{"compound": "rock-salt VN", "space_group": "Fm-3m", "method": "PBEsol", "remark": "doubtful: it includes the strain energy of another functional's geometry", "E_f [eV/atom]": -1.20, "experimental value": "formation enthalpy = -218 kJ/mol (face centred cubic)"}
{"compound": "HfTi₆N₇", "space_group": "C2/m", "method": "SevenNet-0 (machine-learned potential)", "E_f [eV/atom]": -1.79}
{"compound": "Mg₃Cu₅O₈", "space_group": "Pm", "method": "PBE", "E_f [eV/atom]": -1.19}
{"compound": "SiWO5", "space_group": "Pm", "method": "r2SCAN", "remark": "doubtful: it includes the strain energy of another functional's geometry", "E_f [eV/atom]": -2.33}
{"compound": "W₂Ti₂S₇Se", "space_group": "Cm", "method": "PBE+D3(BJ)", "E_f [eV/atom]": -1.01}
{"compound": "Sr₂ZrTiO₆", "space_group": "Amm2", "system": "started as Amm2", "method": "PBE", "E_f [eV/atom]": -3.18}
{"compound": "In₂Ga₂SSe₃", "space_group": "P3m1", "method": "MACE-MPA-0+D3(BJ) (machine-learned potential)", "E_f [eV/atom]": -0.55}
{"compound": "V₂O₅", "space_group": "Cmmm", "method": "PBE", "remark": "doubtful: it includes the strain energy of another functional's geometry", "E_f [eV/atom]": -2.09, "experimental value": "V2O5 (Pmmn): formation enthalpy = -370.6 kcal/mol (298.15 K)"}
{"compound": "Fe₇Pt", "space_group": "Cmmm", "method": "PBE", "remark": "doubtful: it includes the strain energy of another functional's geometry", "E_f [eV/atom]": -0.04}
{"compound": "CdZn₁₁", "space_group": "Pmm2", "method": "SevenNet-0 (machine-learned potential)", "E_f [eV/atom]": 0.02}
{"compound": "InAlSTe₂", "system": "atomically thin sheet", "method": "PW91", "remark": "doubtful: it includes the strain energy of another functional's geometry", "E_f [eV/atom]": -0.40}
{"compound": "ScVSi₂S₂", "space_group": "P4mm", "method": "PBE", "E_f [eV/atom]": -0.82}
{"compound": "Sc₃FeC₄", "space_group": "Immm", "method": "PBE", "E_f [eV/atom]": -0.51}
{"compound": "In₂Ga₃AlSb₆", "space_group": "P3m1", "method": "PBE", "E_f [eV/atom]": -0.12}
{"compound": "TiNb₂N₃", "space_group": "I4/mmm", "method": "PBE", "E_f [eV/atom]": -1.25}
{"compound": "Si₃C₂Ge", "space_group": "P3m1", "method": "LDA", "remark": "doubtful: it includes the strain energy of another functional's geometry", "E_f [eV/atom]": 0.18}
{"compound": "SiS₂", "space_group": "Pa-3", "method": "LDA", "remark": "doubtful: it includes the strain energy of another functional's geometry", "E_f [eV/atom]": -0.40, "experimental value": "SiS2 (Ibam): formation enthalpy = -250.6 kJ/mol, or -0.8658 eV/atom (298 K)"}
{"compound": "HgMnTe₂", "space_group": "Cm", "method": "r2SCAN", "remark": "doubtful: it includes the strain energy of another functional's geometry", "E_f [eV/atom]": -0.37}
{"compound": "Li2AuAlN2", "space_group": "Pmn21", "method": "PET-MAD-S 1.6 (machine-learned potential)", "E_f [eV/atom]": -0.50}
{"compound": "Y₂CoAg", "space_group": "P4/mmm", "method": "LDA", "remark": "doubtful: it includes the strain energy of another functional's geometry", "E_f [eV/atom]": -0.26}
{"compound": "Zr₄SSeTe₆", "space_group": "Pm", "method": "WC", "remark": "doubtful: it includes the strain energy of another functional's geometry", "E_f [eV/atom]": -0.95}
{"compound": "ZrNbCN", "space_group": "P4/mmm", "method": "WC", "remark": "doubtful: it includes the strain energy of another functional's geometry", "E_f [eV/atom]": -1.24}
{"compound": "InBNP", "space_group": "Cm", "method": "PET-OMat-S (machine-learned potential)", "remark": "doubtful: it includes the strain energy of another functional's geometry", "E_f [eV/atom]": 0.29}
{"compound": "BiSbO2Se2", "space_group": "Cmmm", "method": "RPBE", "remark": "doubtful: it includes the strain energy of another functional's geometry", "E_f [eV/atom]": -0.37}